DFT results

We ran hybrid DFT (HSE06) on RbPtTl3Pb (Pmm2) and found that its volume is 36 Å³/atom.